Computed values

- tetragonal (P42/nmc) Hf0.5Zr0.5O2 with Gd on 6.25% of the cation sites and compensating vacancies on 1.56% of the O sites, clamped to the polar phase's (111) plane at +3% biaxial strain, in its own lowest orientation, one quasi-random Hf15Zr15Gd2O63 cell: HSE06 on r2SCAN+rVV10 geometries (remark: not checked against measurements; the tetragonal cell is distorted, and is tetragonal only on average; 4f levels left out) theoretical band gap (counting any defect levels) 5.47 eV
- the reaction Ti(CH3CH(CH3)O)3N* + H* → Ti(CH3CH(CH3)O)2N* + CH3CH(CH3)OH* on N/Ti-terminated TiN(100): r2SCAN+rVV10//rev-vdW-DF2 (remark: the same calculation in rev-vdW-DF2 missed its lab check; the saddle is only one stage's, and another may be higher; DFT didn't follow the whole path) Ea relative to separately adsorbed reactants 1.52 eV
- reaction NiCp(NO)(g) + 4 SiH2I2(g) → NiSi2(s) + CpH(g) + 2 SiI4(g) + 7/2 H2(g) + NO(g): ωB97M-V with measured sublimation enthalpies and rev-vdW-DF2's formation energy of the solid (remark: this method missed its lab check) ΔH_298K for the reaction -1.80 eV
- adsorbate-free Cu(111), Si atom (bonded to 3 H, and to 3 Cu of the surface) of intact adsorbed Si2H6, coverage = 1.14/nm2: r2SCAN ΔSCF on r2SCAN+rVV10 geometries (remark: its lab check passed, but had no case like this; partly dissociated, with a bond stretched by over 18%; at best metastable, as a reacted form is lower) Si 2p3/2 core-level binding energy relative to EF (calibrated against one experimental peak) 100.02 eV
- short-circuited metal-ferroelectric-metal capacitor of P4mm BaTiO3(001) with SrO-terminated SrRuO3(001) as the metal, film: 17 cation layers, termination: TiO2, biaxial strain: -3%, electrodes: SrRuO3 (cubic perovskite) strained to the film, model: abrupt single-domain: PBEsol with a finer k-mesh on r2SCAN+rVV10 geometries (remark: the same calculation in HSE06 missed its lab check; sensitive to spin; carriers spilled into the film in r2SCAN+rVV10, so barriers and fields reflect a pinned band edge, not the interface) φBn at the interface where P points from the electrode into the film 1.11 eV, n-type SBH (polarization into the interface) -0.12 eV, p-type Schottky barrier with polarisation pointing away from the interface 0.76 eV, depth of the valence-band maximum below the electrode Fermi level (P toward the interface) 1.99 eV
- ZrO2(-111) (monoclinic, hydroxylated, bridging OH at 4.5 nm⁻²), F atom (bonded to Zr of the surface; F-surface Zr 2.20 Å) of reacted NF3 (split into NO (with O from the slab, with no bond to the surface) and 3 × F (on Zr)), coverage = 0.75/nm2: r2SCAN ΔSCF on r2SCAN+rVV10 geometries (remark: not checked against measurements; other products may be lower; less sure, as electrons probably drifted into a level that the hole pulls down) F 1s binding energy shift relative to F bonded to N in gas-phase NF3 -6.04 eV, F 1s final-state shift (screening part only) vs. N-bonded F in NF3(g) -2.82 eV
- amorphous InGaZnO4 (cooled at 3 K/ps), O atom (bonded to 2 In, 1 Ga and 1 Zn at 1.97 to 2.27 Å), defect-free, quenched sample 1: r2SCAN with semicore states (remark: such values missed their lab check; a learned potential made the glass) ¹⁷O quadrupole coupling C_Q (eQV_zz/h) -1.82 MHz
- Mo3Si (Pm-3n), Ti on Si's site: r2SCAN meta-GGA (remark: not checked against measurements) E_f − E_f,min for Ti sites, Mo-rich limit bounded by zero native defect formation energy 0.00 eV, E_f − E_f,min for Ti sites, Si-rich limit bounded by zero native defect formation energy 3.63 eV, formation energy above that of the most favorable Ti site, for chemical potentials at the middle of their allowed range 1.68 eV
- (001)-oriented ferroelectric BaTiO3 film (P4mm) sandwiched between short-circuited TiN(001) electrodes, 16 cation planes thick, ending in TiO2 below and BaO above, rock-salt TiN strained to fit the film, abrupt single-domain model, polarized toward the top interface, at the interface that the polarization points toward: r2SCAN+rVV10 (remark: not checked against measurements; the electrode is strained by up to 6.1%) number of contacts per unit area between film Ba and electrode Ti atoms 31.8 per nm², shortest Ba(film)–Ti(electrode) distance 3.11 angstrom, average Ba(film)–Ti(electrode) contact distance 3.88 angstrom, number of contacts per unit area between film Ba and electrode N atoms 25.4 per nm², shortest Ba(film)–N(electrode) distance 3.38 angstrom, average Ba(film)–N(electrode) contact distance 3.40 angstrom
- tricarbonyl(2,3-dimethylbutadiene)ruthenium adsorbed on bare W(110), associative (non-dissociative) adsorption at 0.88 nm⁻²: rev-vdW-DF2 (remark: at best metastable, as a reacted form is lower in r2SCAN+rVV10) shortest bond length between an Ru atom of the adsorbate and an W atom of the surface 2.74 angstrom
- clean ruthenium (0001) surface, reaction MoO2Cl2 → MoO2Cl2* (between the inhibitors) at a full inhibitor layer of trimethoxy(propyl)silane (bound by Si(nPr)(OMe)3 → SiC6H15O3* + ½ H2; 1.9 per nm²), slab cell with a surface area of 1.57 nm²: rev-vdW-DF2//r2SCAN+rVV10 (remark: not checked against measurements; the inhibitors move aside, over an unknown barrier) final-state energy with products adsorbed, relative to reactants at infinite separation -1.52 eV
- bond-breaking step that turns adsorbed CCN into adsorbed C2 plus nitrogen adatom on Al/Rh-terminated RhAl(110): rev-vdW-DF2 (remark: this method missed its lab check) intrinsic activation energy of the surface step, from the adsorbed reactant 1.95 eV
- boron carbide (Cm, no. 8), Mo interstitial: r2SCAN with HSE06 band edges (remark: a lower state may be missing; a charge may not be stable; such peaks were too low in GaN) emission peak energy for radiative electron capture in charge state +1 2.09 eV
- dissociation of adsorbed Zn(C2H5) into adsorbed Zn and C2H5 on the Rh(111) surface: RPBE//rev-vdW-DF2 intrinsic activation energy of the surface step, from the adsorbed reactant 0.85 eV
- carbon (Fd-3m, no. 227), compression ∥ [100], all other σij = 0: r2SCAN meta-GGA elastic strain energy per atom under a compressive strain of 24% 1176.9 meV atom⁻¹, elastic strain energy per atom under a compressive strain of 26% 1365.0 meV atom⁻¹, elastic strain energy per atom under a compressive strain of 28% 1560.0 meV atom⁻¹, elastic strain energy per atom under a compressive strain of 30% 1758.8 meV atom⁻¹
- Cu substituted at the Ti position in non-crystalline Ti42Si8N50, unweighted average over sites: r2SCAN meta-GGA (remark: not checked against measurements; a learned potential made the glass; other atoms move most in some hops; some hops end in hardly any well; some hops differ from the host atom's; sites were chosen for an easy hop of the host's atom) ΔEa vs Ti self-diffusion, vacancy hop (barrier difference − binding) -0.74 eV
- wurtzite AlN with 4.17% B on the cation sublattice, biaxially strained (0%) (0001) film, single Al46B2N48 SQS, coherent polarization reversal through the layered hexagonal phase: r2SCAN+rVV10 (remark: this method missed its lab check; real films switch at far lower fields) intrinsic coercive field from the maximum slope of the switching path, forward 37.8 MV/cm, intrinsic Ec from the steepest slope of the path (backward) 37.8 MV/cm
- amorphous TiO2 film surface with an areal OH density of 4.1/nm², reaction [C5H5N]H* + Ru(EtCp)2 → [C5H5N]Ru(EtCp)* + EtCpH (Ru(EtCp)2 = bis(ethylcyclopentadienyl)ruthenium) at a full inhibitor layer of pyridine (bound by pyridine + H* → C5H6N*; 1.4 per nm²), less one molecule per cell,, slab cell with a surface area of 1.46 nm²: HSE06-D3(BJ)//r2SCAN+rVV10 (remark: not checked against measurements; one patch of a glass that a learned potential made) transition-state energy relative to the separated reactants 1.16 eV, ΔE‡ (from the adsorbed state) 2.29 eV, final-state energy with products adsorbed, relative to reactants at infinite separation 0.31 eV, reaction energy from the separated reactants to the separated products 0.86 eV
- isolated Ba⁰–W⁰ atom pair, lowest state found, referenced to the free atoms: scalar-relativistic r2SCAN (remark: not checked against measurements; lacks spin-orbit coupling, which matters here) E_int at R = 1.2 Å 132.9 eV, E_int at R = 1.3 Å 86.72 eV, E_int at R = 1.4 Å 56.76 eV, E_int at R = 1.5 Å 36.71 eV, E_int at R = 1.6 Å 23.11 eV, E_int at R = 1.8 Å 8.337 eV
- aqueous reaction between the HF2⁻ anion and SiF3-H that breaks the Si–H bond, explicit solvation by 3 further H2O, 1 mol dm⁻³ etchant, associative mechanism as an alternative to the lowest route found: ωB97M-V/SMD//B3LYP-D4 (remark: this method missed its lab check; rough, as a constrained structure stands in for a saddle) effective activation Gibbs energy at 25 °C (maximum rise above the lowest preceding minimum, reactants included) 29.6 kJ/mol
- gaseous GaMe2⁻, anion of: dimethylgallium: ωB97M-V//ωB97X-D3(BJ) GS spin multiplicity 1
- bare Ge(100), with buckled dimers (p(2×2)), Cl atom (in Cl3Hf; bonded to Hf; Cl-Hf 2.30 Å) of the adsorbed product of the step HfCl4 → HfCl3* + Cl*, coverage 0.78 per nm²: r2SCAN+rVV10 (remark: the product may have lower forms) z − z(top heavy atom of the adsorbate-free surface) 1.5 angstrom
- isolated V⁰–Pd⁰ atom pair, energy: CM frame, scattering: classical, potential: repulsive part, state: lowest found: scalar-relativistic ωB97M-V (remark: not checked against measurements) diffusion cross section at 100 eV 3.80 Å², diffusion cross section at 300 eV 2.42 Å², diffusion cross section at 1000 eV 1.37 Å², diffusion cross section at 3000 eV 0.713 Å²
- amorphous Al2O3 film surface with an areal OH density of 7.2/nm², reaction O-[C3H9Si]* + AlMe2(OiPr) → O-AlMe(OiPr)* + [C3H9Si]Me (AlMe2(OiPr) = isopropoxodimethylaluminium) at a full inhibitor layer of (dimethylamino)trimethylsilane (bound by SiMe3(NMe2) + H* → SiC3H9* + C2H7N; 2.7 per nm²), less one molecule per cell,, A = 1.11 nm², P = 10 Pa: transition-state theory on r2SCAN+rVV10 (remark: not checked against measurements; a higher saddle may lie on the way; one patch of a glass that a learned potential made; the slab has a lower form; with estimated vibrations) log10 of the prefactor of the reaction from the adsorbed state in s⁻¹ at 250 °C 13.1, log10[k(250 °C)/s⁻¹] for the adsorbed precursor state reacting -6.5
- Si(111), with one H on each top Si atom, then modified (added HF: 1.7 per nm²), recoil ejection of SiHF2 from the surface, kick along the outward normal to the group SiHF2 as a whole, which has 1 Si-Si bond to the surface and whose Si lies 0.65 Å below the highest atom, 1.15 nm² cell at 0 K, one trajectory after a recoil of 4.473 eV: r2SCAN molecular dynamics normal component of the SiHF2 kinetic energy after 14.8 fs 3.77 eV, normal component of the SiHF2 kinetic energy after 31.3 fs 2.73 eV, normal component of the SiHF2 kinetic energy after 50.8 fs 1.75 eV, normal component of the SiHF2 kinetic energy after 77.8 fs 0.86 eV, normal component of the SiHF2 kinetic energy after 115.3 fs 0.41 eV
- aqueous-phase cleavage of the SiH2-Si backbond by HF on an edge of the H-capped Si10 cage model of Si(100), 3 more waters included explicitly, 1 mol dm⁻³ etchant, proceeds directly with no adduct: ωB97M-V/C-PCM//B3LYP-D4 (remark: this method missed its lab check) G_rel of the reactant complex (RC) at 25 °C, with the infinitely separated reactants set to zero 34.8 kJ/mol, Gibbs free energy of the transition state (Si–F formation, Si–Si cleavage and 3 H transfers) relative to the separated reactants at 25 °C 119.1 kJ/mol, Gibbs free energy of the product complex relative to the separated reactants at 25 °C -21.7 kJ/mol
- isolated Br⁰–Ag⁰ atom pair, lowest electronic state found, unrestricted calculation: scalar-relativistic LDA (remark: unlike r2SCAN's) net number of unpaired spins at a separation of 0.4 Å 2
- molybdenum interstitial in amorphous HfAl2O5, in charge state +2, EF = (E_VBM + E_CBM)/2, averaged over the most favourable site per cell: r2SCAN+rVV10 on r2SCAN geometries (remark: not checked against measurements; a learned potential made the glass; the glass settled further in some cells) formation energy in the Mo-rich limit (bulk Mo reference) 2.13 eV, solution energy referenced to the isolated Mo atom -3.85 eV
- removal of one bromine atom from an isolated NCl2Br molecule to leave NCl2: B2GP-PLYP-D3(BJ)//ωB97X-D3(BJ) (remark: not checked against measurements) bond dissociation energy at 0 K 1.00 eV
- hydrogen interstitial defect in a-In-Ga-O, In/Ga = 1/1, EF at CBM, ½H2 as reference state, 180-atom structure no. 7: HSE06 hybrid DFT (remark: a learned potential made the glass; not checked against measurements) formation energy at the most stable site in charge state +1 -1.36 eV, E_form at the most stable site (q = -1, hydride only for q = -1) 0.87 eV
- neutral V–O bond hydrolysis in VO(OH)2–OVO(OH)2 (V2O5 cluster model) in water, 3 extra explicit H2O, pure water, hydrolysis reaction: ωB97M-V/SMD//B3LYP-D4 (remark: this method missed its lab check; includes the metal's uptake of water; the metal may hold too few waters; forms with a further bridge, which can be much lower, were left out) E_elec(RC) rel. to isolated reactants -44.5 kJ/mol, transition-state electronic energy for V–O bond cleavage relative to separated reactants -5.7 kJ/mol, electronic energy of the exit-channel complex relative to the separated-reactant asymptote -16.4 kJ/mol
- bixbyite indium oxide, Rh dopant on an In site, site 8a, first coordination shell 6 × O, average site–O distance 2.18 Å: r2SCAN with HSE06 band edges zero-phonon energy for hole capture at a centre of charge 0 1.66 eV, dFC (hole capture, initial charge state 0) 0.52 eV, mean phonon energy Eph for capture of a hole by the 0 charge state 57 meV, S (Huang–Rhys, lower bound) for h⁺ capture at q = 0 9.1, ΔEb (classical, nonradiative hole capture, q = 0) 0.63 eV, spectral width of the emission at T = 300 K (h⁺ capture, initial q = 0) 0.45 eV